Within optB86b-vdW, a neutral Mg-on-Ca antisite (Mg_{Ca}) in Ca2MgGa3Al4 (P-4m2) (30-site supercell, all Δμ = 0 relative to the elemental phases) (remark: doubtful: it includes the strain energy of another functional's geometry) is found to have a formation energy of 1.80 eV.
Within r²SCAN+rVV10, a neutral N-on-C antisite in NaHCN2 (Pbcm) (40-atom cell, from the pure elements) is found to have a formation energy of 2.40 eV.
Within SevenNet-0 (machine-learned potential), neutral O at an interstitial site (O_{i}) in In2AlAs3 (P-3m1) (24-site supercell, all Δμ = 0 relative to the elemental phases) is found to have a formation energy of -2.30 eV.
Neutral H at an interstitial site (H_{i}) in InCdGaF6 (P312) (27-site supercell, all Δμ = 0 relative to the elemental phases) was studied in SCAN+rVV10 (remark: doubtful: it includes the strain energy of another functional's geometry), where its formation energy equals 2.22 eV.
A neutral Hf vacancy (next to 4 C and 2 N) in HfZrCN (P4mm) (48-atom cell, from the pure elements) was studied in DFT (PBEsol), where its formation energy equals 6.41 eV.
Within r2SCAN meta-GGA, a neutral C vacancy (V_{C}) (site 2 of 6) in TiMoSiC3 (P3m1) (48-site supercell, all Δμ = 0 relative to the elemental phases) (remark: doubtful) is found to have a formation energy of -0.23 eV.
Within DFT-LDA, a neutral Sn vacancy (site 2 of 2) in ZrSn4Se10 (P-3m1) (45-atom cell, from the pure elements) (remark: doubtful: it includes the strain energy of another functional's geometry) is found to have a formation energy of 4.27 eV.
A neutral Nb vacancy (V_{Nb}) (14-fold site) in Nb8Pd (I4/mmm) (supercell size: 27 atoms, chemical potential limit: Pd-rich) was studied in PET-OMat-S (machine-learned potential), where its formation energy equals 2.81 eV.
Within r²SCAN+SOC, a neutral Pt vacancy (V_{Pt}) (next to 6 Al, 2 Mo, 2 Nb and 2 Pt) in NbMoPt2Al4 (Pmm2) (32-site supercell, all Δμ = 0 relative to the elemental phases) (remark: doubtful: it includes the strain energy of another functional's geometry) is found to have a formation energy of 1.56 eV.
Neutral Ne at an interstitial site (Ne_{i}) in ScAsO3 (R3m) (35-site supercell, all Δμ = 0 relative to the elemental phases) was studied in DFT (PBEsol), where its formation energy equals 0.86 eV.
Within DFT (PBEsol), a neutral Cu-on-Zn antisite (Cu_{Zn}) in Sr2CuZn2Sb3 (P6_3/mmc) (48-site supercell, all Δμ = 0 relative to the elemental phases) (remark: doubtful) is found to have a formation energy of 0.42 eV.
Within MACE-MPA-0 (machine-learned potential), a neutral O interstitial in Ga3Al2B3P8 (P222) (32-atom cell, from the pure elements) is found to have a formation energy of -2.09 eV.
Within MACE-MPA-0 (machine-learned potential), a neutral Sn vacancy (V_{Sn}) (next to 9 Mg and 3 Sn) in Mg4Sn3 (Immm) (supercell size: 35 atoms, chemical potential limit: Mg-rich) is found to have a formation energy of 0.55 eV.
Within DFT-LDA, a neutral S vacancy in YAlO2S (P4mm) (40-atom cell, from the pure elements) (remark: doubtful: it includes the strain energy of another functional's geometry) is found to have a formation energy of 5.01 eV.
A neutral Au-on-Nb antisite (Au_{Nb}) (next to 14 Nb) in Nb5Au2 (I4/mmm) (supercell size: 35 atoms, chemical potential limit: Au-rich) was studied in r²SCAN+SOC (remark: doubtful: it includes the strain energy of another functional's geometry), where its formation energy equals -0.14 eV.
Neutral Kr at an interstitial site (Kr_{i}) in PdCuP2O7 (C2) (33-site supercell, all Δμ = 0 relative to the elemental phases) was studied in DFT (PBEsol) (remark: not the ground state; doubtful), where its formation energy equals 1.68 eV.